Simulation summary

crystal; symmetry; theory; max. polar LO freq. [cm⁻¹]
α-BiBr; C2/m; r2SCAN and r2SCAN+rVV10; 157
Ag2CuFeF7; C2/c; r2SCAN+U and HSE06; 582
BaSrAuAs; F-43m; r2SCAN and r2SCAN+rVV10; 156
Cs4B9S9; P-1; r²SCAN; 1014